Computed values

Calculations on CaMg2VO4 (R-3m) with r²SCAN+U yield a shear modulus of 103 GPa and a Young's modulus of 252 GPa.
Calculations on Y3MoN5 (Pbcn, #60) with DFT (r2SCAN) yield an energy of formation of -1.48 eV/atom.
Calculations on Mg3MoN4 (C2/m, #12) with DFT (r2SCAN) yield a theoretical band gap of 0.00 eV.
With DFT (r2SCAN), we obtain for LuFe4P2 (P42/mnm) a net moment of 1.45 μB/atom.
With DFT (r2SCAN), we obtain for the (100) surface of Ta6NbBi (Pmm2) a surface energy of 2.16 J/m2.
With DFT (r2SCAN), we obtain for TaNb2C2 (P-3m1, #164) (non-spin-polarized) a volume of 13.0 Å³/atom.
With r²SCAN+U+rVV10, we obtain for O1-CoO2 (P-3m1, #164) a density of 5.11 g/cm³.
Calculations on InMoO6 (C2/m, #12) with r²SCAN+rVV10 yield a density of 4.26 g/cm³, an energy above competing phases of 64 meV/atom and a cohesive energy of 4.81 eV/atom.
With hybrid DFT (HSE06), we obtain for BiInO3 (R3c, #161) a theoretical band gap of 4.26 eV.
With DFT (r2SCAN), we obtain for Pt4Ge (P-4m2, #115) a net moment of 0.00 μB/atom.
With r²SCAN+rVV10, we obtain for CsYSn4S10 (Cm) an energy of formation of -0.91 eV/atom.
With r²SCAN+rVV10, we obtain for ZrWMoO7 (P1, #1) a net moment of 0.00 μB/atom.